Calculated properties

compound; space group; theory; shortest Mg–Mg bond length [Å]; nearest-neighbour bond length d(Sc–Mg) [Å]
ScMg3; P4/mmm; r²SCAN; 3.13; 3.20